CuInGeO4 [Cc, No. 9], point defect Cr_Ge, substituted fraction x = 1/4 by vdW-DF2 (remark: doubtful: differences from other cells or methods may come from unequal k-meshes, smearings or other settings) -> largest spin moment on one atom 1.796 μB
MoTlO4 [Cmmm, No. 65] by DFT-r2SCAN -> density of states within about 0.4 eV of the Fermi level 0.091 states/eV per atom, spin polarisation near the Fermi level 87.71 %, largest spin moment on one atom 0.883 μB
Ag2Cu5 [I4/mmm], (100) surface, 4.1 Å film by BLYP -> density of states within about 0.2 eV of the Fermi level 0.290 states/eV per atom
BaGa2Se4 [Cccm, No. 66] by r2SCAN+D3(BJ) -> mean electron effective mass 0.37 electron masses
CrSe2 [P-3m1] by DFT-HSE06 -> largest spin moment on one atom 3.028 μB
Mg2CdHg5S8 [I-42m, No. 121] by DFT-PBEsol -> hole mass (harmonic mean over directions) 0.186 m_e, energy of mixing from MgCd3S4 and MgHg3S4 in the P-4m2 structure 1.029 meV/atom
(010) Mn2Al3Si2 surface [Cm, No. 8], 6.0 Å thick film by DFT-PBEsol -> net magnetic moment 0.28 μB per atom
(001) Y3Cu2Zn4 surface [C2/m, No. 12], 15.1 Å thick film by HSE12s -> theoretical band gap 0.00 eV
MgCuSTe [Cc, No. 9] by DFT-PBEsol -> formation energy -0.53 eV per atom
chalcopyrite CuGaSe2, point defect Ga_Cu (q = 0), supercell size: 32 atoms, reference: pure elements by LAK (remark: doubtful: it includes the strain energy of another functional's geometry) -> formation energy 2.79 eV
Ca2MgCu2 [P-3m1, No. 164], point defect V_Cu (q = 0), 30 atoms/cell by DFT-r2SCAN -> mean outward shift of the defect site's first shell of neighbours 0.058 Å, largest shift of a host atom 0.404 Å
Ca4CuNi3Si8 [C2/m, No. 12] by HISS -> density of states within about 0.4 eV of the Fermi level 0.221 states/eV per atom, energy of mixing from CaNiSi2 and CaCuSi2 in the P63/mmc structure -7.510 meV/atom